Simulation summary

Crystal & Symmetry & Method & Pressure coefficient of the highest-frequency mode [cm-1/GPa] & Grueneisen coefficient of the highest-lying vibrational mode & γ$_{min}$ for phonon modes with ω ≥ 50 cm-1 & Modulus of volume elasticity [GPa] & observed \\
\hline
β1-Cu$_3$Al & - & r2SCAN & 3.6 & 1.82 & 1.82 & 151 & - \\
In2 Ni1 Y1 & Cmcm & r2SCAN & 3.6 & 1.63 & 1.4 & 88 & - \\
Mg5 Ni1 O6 & C2/m & r2SCAN+U & 3.9 & 1.17 & 0.91 & 174 & - \\
AlTiO3 & P1 & r2SCAN+U & 4.4 & 1.36 & 1.07 & 226 & - \\
Ge1 Ho1 Li1 & P$\bar{6}$2m & r2SCAN & 9.4 & 1.54 & 0.8 & 65 & - \\
Heusler Pd2MnAl & Fm-3m & r2SCAN & 3.6 & 2.17 & 2.13 & 154 & - \\
As4 Ga2 Mg1 Sn1 & I$\bar{4}$2m & r2SCAN+rVV10 & 8.2 & 1.58 & -1.8 & 64 & - \\
TiAl3 & I4/mmm & r2SCAN & 5.1 & 1.54 & 1.28 & 115 & TiAl3 (tI8, I4/mmm): bulk modulus = 105.6 GPa (polycrystal, average of single-crystal constants) \\
Ca2 S4 Sn1 & Pnma & r2SCAN+rVV10 & 7.2 & 0.82 & -2.1 & 44 & - \\
Mg1 Se4 Zn3 & I$\bar{4}$2m & r2SCAN & 7.7 & 1.59 & -1.3 & 61 & - \\
Co1 Ni1 Si4 & R$\bar{3}$m & r2SCAN & 3.1 & 1.47 & 1.47 & 189 & - \\
Mg1 O2 Zn1 & I$\bar{4}$2d & r2SCAN & 7.1 & 1.75 & -0.5 & 137 & - \\